Calculated properties

Q: What does DFT (LDA) give for La4PN3 (Pm-3m) (remark: doubtful: it includes the strain energy of another functional's geometry)?
A: The energy of mixing from LaN and LaP in the Fm-3m structure is 245.1 meV/atom.